Simulation summary

At the PET-OMAD-S (machine-learned potential) level, the point defect Ga_Hg in MgHg₃Te₄ (magnesium mercury telluride) in P4̄3m (1 in 12) shows an energy of substitution of -0.25 eV.

At the PBEsol level, the point defect Ga_Au (4-fold site) in Ni₃Au₃Te₈ (nickel gold telluride) in R3̄m (1 in 6) shows an energy of substitution of -0.11 eV.

According to r2SCAN, Ti substituting for P in Ag3PSe4 in Pmn21 (1 in 4) has an energy of substitution of -2.51 eV.

According to r2SCAN+D4, Ga substituting for Al in delafossite AgAlO2 in R-3m (1 in 7) has an energy of substitution of 3.11 eV.

According to PBEsol, the point defect H_O (site 3 of 8) in silica in P1 (1 in 32) has an energy of substitution of 6.46 eV.

According to AM05, the point defect Au_Cu in wurtzite-stannite Cu₂MgSiSe₄ (1 in 8) (remark: doubtful: it includes the strain energy of another functional's geometry) has an energy of substitution of 0.61 eV.

At the r2SCAN level, Cd substituting for V in CV2 in P-3m1 (1 in 18) shows an energy of substitution of 3.72 eV.

According to rev-vdW-DF2, the point defect Ga_Al (12-fold site) in Ca-Rh-Al compound CaRhAl₅ in P4/mmm (1 in 20) (remark: doubtful: it includes the strain energy of another functional's geometry) has an energy of substitution of -0.17 eV.

At the r2SCAN+rVV10+SOC level, Sr substituting for Ca in Ca2Pd3Al4Ge in P-4m2 (1 in 8) (remark: doubtful: it includes the strain energy of another functional's geometry) shows an energy of substitution of 0.10 eV.

At the PBEsol level, the point defect Si_P in FePSe in P2₁/c (1 in 12) shows an energy of substitution of 0.84 eV.

At the PBEsol level, the point defect In_Ti in β-AuTi₃ in Pm3̄n (1 in 24) shows an energy of substitution of 0.74 eV.

At the PBEsol level, the point defect Sn_Al (site 2 of 7) in Hf-Al compound Hf₅Al₁₁ in P4mm (1 in 22) shows an energy of substitution of 0.70 eV.

According to PBEsol, Li substituting for Ga in Cu6ZnGa in P-6m2 (1 in 6) has an energy of substitution of 0.47 eV.

At the PBEsol level, the point defect Al_Mg in Sr-Mg-Rh compound SrMg₂Rh₂ in I4/mmm (1 in 10) shows an energy of substitution of -1.29 eV.

According to PBEsol, the point defect Ge_Si (site 4 of 4) in Co₅Ni₃Si₄ (cobalt nickel silicide) in Pm (1 in 8) has an energy of substitution of 0.97 eV.

At the PBEsol level, Cl substituting for Br (2-fold site) in KBr3 in R-3m (1 in 24) shows an energy of substitution of 0.22 eV.

At the HSE06 level, the point defect Sr_Ba in Ba-Y-In compound BaYIn₂ in P4/mmm (1 in 8) shows an energy of substitution of 0.12 eV.

According to rev-vdW-DF2, the point defect Pb_Mo in W-Mo compound W₃Mo in C2/m (1 in 8) (remark: doubtful: it includes the strain energy of another functional's geometry) has an energy of substitution of 3.45 eV.

At the r2SCAN+SOC level, Cu substituting for Sn in chalcopyrite CdSnAs2 in I-42d (1 in 8) (remark: doubtful: it includes the strain energy of another functional's geometry) shows an energy of substitution of 1.85 eV.

At the BEEF-vdW level, the point defect Zn_Ga in La-Pd-Ga compound LaPd₂Ga in R3̄m (1 in 8) (remark: doubtful: it includes the strain energy of another functional's geometry) shows an energy of substitution of 0.27 eV.

According to PET-OMat-S (machine-learned potential), the point defect Rh_Mn in Heusler Co₂MnSi (1 in 8) has an energy of substitution of 1.31 eV.

According to PBEsol+SOC, the point defect Si_Sn in SnGe₆ (tin germanide) in P1̄ (1 in 4) (remark: doubtful: it includes the strain energy of another functional's geometry) has an energy of substitution of -0.04 eV.

According to r2SCAN, the point defect Y_La in a sheet of LaFI₂ (1 in 9) has an energy of substitution of 0.73 eV.

At the r2SCAN+rVV10 level, Pb substituting for Na (next to 3 As, 1 Li and 2 Na) in Cs2Na3LiAs2 in Pm (1 in 12) shows an energy of substitution of 0.88 eV.